First-principles data

Q: What does r²SCAN on r²SCAN+rVV10 geometries give for one triplet O2 molecule in MgSiO3 in non-crystalline form (at one cell's lowest site, centred 2.44 Å from the nearest atom of the undisturbed glass, closest contact O to Mg 2.62 Å) (remark: not checked against measurements; a learned potential made the glass; bonds of the glass change; the search can miss sites where the gas takes an electron or reacts)?
A: The solution energy (relative to the free gas, negative if bound) is 0.19 eV.

Task: estimate the HSE06 on r²SCAN geometries result for one extra Mg atom in a BPSG network with three B and two P to every 14 Si (charge 0, mean over cells' lowest sites) (remark: not checked against measurements; the glass is a bond-switching model).
Answer: incorporation energy relative to an isolated Mg atom -2.99 eV

Task: estimate the RPBE on r²SCAN geometries result for the point defect Ta_Sc in AlSc (#221) (remark: not checked against measurements).
Answer: solution energy of Ta relative to bulk Ta and bulk Sc 1.34 eV

Task: estimate the r²SCAN result for Li interstitial in a-Ru37Ta37N26 (relaxed from the largest voids, mean over sites) (remark: not checked against measurements; a learned potential made the glass).
Answer: solution energy relative to bulk Li -0.23 eV

Task: estimate the DD-PBE0 on r²SCAN geometries result for an interstitial Be in fluorinated silica glass (SiOF) containing 7% F (charge 0, mean over cells' lowest sites) (remark: not checked against measurements; the glass is a bond-switching model).
Answer: incorporation energy relative to an isolated Be atom -2.79 eV

Task: estimate the RPBE on r²SCAN geometries result for the point defect Zn_N in ditantalum nitride (#162) (the lowest of the inequivalent sites, rich limits set by the pure elements or spontaneous vacancies, ignoring other compounds) (remark: not checked against measurements).
Answer: dissolution energy of Zn from bulk Zn (Ta-rich) 3.77 eV and dissolution energy of Zn from bulk Zn (N-rich) 6.12 eV

Task: estimate the r²SCAN result for the point defect Ge_N in diniobium nitride (#162) (the lowest of the inequivalent sites, rich limits set by the pure elements or spontaneous vacancies, ignoring other compounds) (remark: not checked against measurements).
Answer: dissolution energy of Ge from bulk Ge (Nb-rich) 2.28 eV and dissolution energy of Ge from bulk Ge (N-rich) 5.43 eV

Q: What does optB86b-vdW on r²SCAN geometries give for the point defect Os_Ti in TiRu (#221) (rich limits set by the pure elements or spontaneous vacancies, ignoring other compounds) (remark: not checked against measurements; may not be converged with the cell's size)?
A: The dissolution energy of Os from bulk Os (Ru-rich) is 1.34 eV and the dissolution energy of Os from bulk Os (Ti-rich) is 2.87 eV.

Q: What does r²SCAN give for Ta on Al's site in PtAl2 (Fm-3m) (remark: not checked against measurements)?
A: The solution energy of Ta relative to bulk Ta and bulk Al is 1.45 eV.

Q: What does PBEsol on r²SCAN geometries give for the point defect Hf_Al in niobium trialuminide (#139) (the lowest of the inequivalent sites, rich limits set by the pure elements or spontaneous vacancies, ignoring other compounds) (remark: not checked against measurements)?
A: The dissolution energy of Hf from bulk Hf (Nb-rich) is 0.28 eV and the dissolution energy of Hf from bulk Hf (Al-rich) is 0.85 eV.

Task: estimate the RPBE on r²SCAN geometries result for the point defect Cu_Si in nickel disilicide (#225) (rich limits set by the pure elements or spontaneous vacancies, ignoring other compounds) (remark: not checked against measurements).
Answer: dissolution energy of Cu from bulk Cu (Ni-rich) -0.76 eV and dissolution energy of Cu from bulk Cu (Si-rich) -0.29 eV

Task: estimate the HSE06 on r²SCAN geometries result for an extra Tl atom in porous organosilicate glass (SiCOH) with two methyl groups to three Si (charge 0, mean over cells' lowest sites) (remark: not checked against measurements; the glass is a bond-switching model).
Answer: incorporation energy relative to an isolated Tl atom -0.20 eV

Q: What does PBEsol on r²SCAN geometries give for the point defect Os_Zr in zirconium (#194) (remark: not checked against measurements)?
A: The solution energy of Os relative to bulk Os is 0.41 eV.

Q: What does HSE06 on r²SCAN geometries give for Co interstitial in a-Zr2Al2O7 (charge +2, Fermi level at mid-gap, mean over cells' lowest sites) (remark: not checked against measurements; a learned potential made the glass)?
A: The incorporation energy relative to an isolated Co atom is -3.81 eV.

Task: estimate the HSE06 on r²SCAN geometries result for one extra Ir atom in a BPSG network with three B and two P to every 14 Si (charge +3, Fermi level at mid-gap, mean over cells' lowest sites) (remark: not checked against measurements; the glass is a bond-switching model).
Answer: incorporation energy relative to an isolated Ir atom 2.90 eV

Task: estimate the HSE06 on r²SCAN geometries result for an extra Co atom in amorphous MgSiO3 (charge -1, Fermi level at mid-gap, mean over cells' lowest sites) (remark: not checked against measurements; a learned potential made the glass; the glass settled further in some cells).
Answer: incorporation energy relative to an isolated Co atom 0.47 eV

Task: estimate the PBEsol on r²SCAN geometries result for Nb on Ti's site in Ti5Si3 (P63/mcm) (the lowest of the inequivalent sites) (remark: not checked against measurements).
Answer: solution energy of Nb relative to bulk Nb and bulk Ti 0.24 eV

Q: What does optB86b-vdW on r²SCAN geometries give for the point defect Cd_Si in zirconium disilicide (#63) (the lowest of the inequivalent sites) (remark: not checked against measurements)?
A: The solution energy of Cd relative to bulk Cd and bulk Si is 0.77 eV.

Task: estimate the r²SCAN result for the point defect Br_i in cobalt aluminide (#221) (most stable site, Br next to 4 Co and 2 Al, Br taken from HBr with release of H2) (remark: not checked against measurements; run without spin, though r2SCAN would give the crystal moments; the small cell strains the interstitial, raising its energy).
Answer: solution energy without ZPE correction 11.07 eV and E_sol (with ZPE) 11.09 eV

Q: What does PBEsol on r²SCAN geometries give for the point defect Fe_N in tantalum mononitride (#187) (remark: not checked against measurements; may not be converged with the cell's size)?
A: The solution energy of Fe relative to bulk Fe and N2 is 9.05 eV.

Task: estimate the RPBE on r²SCAN geometries result for the point defect Re_Mo in dimolybdenum carbide (#60) (remark: not checked against measurements).
Answer: solution energy of Re relative to bulk Re and bulk Mo 0.55 eV

Q: What does r²SCAN give for the point defect Cl_i in AlTiN2 (#141) (most stable site, Cl takes a site of N and pushes that atom out, Cl next to 3 Al and 3 Ti and 5 N, host N displaced off the lattice sites, Cl taken from HCl with release of H2) (remark: not checked against measurements; the small cell strains the interstitial, raising its energy)?
A: The solution energy without ZPE correction is 8.49 eV and the E_sol (with ZPE) is 8.51 eV.

Task: estimate the PBEsol on r²SCAN geometries result for the point defect Hf_Mo in molybdenum phosphide (#187) (rich limits set by the pure elements or spontaneous vacancies, ignoring other compounds) (remark: not checked against measurements).
Answer: dissolution energy of Hf from bulk Hf (Mo-rich) -0.54 eV and dissolution energy of Hf from bulk Hf (P-rich) -2.07 eV

Q: What does RPBE on rescaled r²SCAN geometries give for interstitial P in Pt (Fm-3m) (most stable site, P next to 6 Pt, P taken from PH3 with release of H2) (remark: not checked against measurements; run without spin, though r2SCAN would give the crystal moments)?
A: The solution energy without ZPE correction is 0.56 eV and the dissolution energy with r2SCAN zero-point correction is 0.42 eV.